DFT results

Crystal; System; Functional; Remark; ¹⁷O C_Q [MHz]
amorphous In-Ga-Zn-O (In:Ga:Zn = 10:1:1); "O atom (bonded to 3 In; 2.84 Å from the defect) at an O vacancy holding two H (charge 0; as two H on metals; the missing O was bonded to 3 In and 1 Zn; nearest metals In at 2.1 Å, In at 2.2 Å, Zn at 2.3 Å, In at 3.1 Å and In at 3.2 Å)"; LAK on r2SCAN geometries; "such values missed their lab check; a learned potential made the glass"; 4.34